DFT results

an isolated pair of neutral O and Ar atoms, lowest electronic state found, relative to the separate atoms by scalar-relativistic Hartree-Fock (remark: not checked against measurements) → E_int at R = 2.4 Å 0.385 eV, E_int at R = 2.6 Å 0.185 eV, E_int at R = 2.8 Å 0.088 eV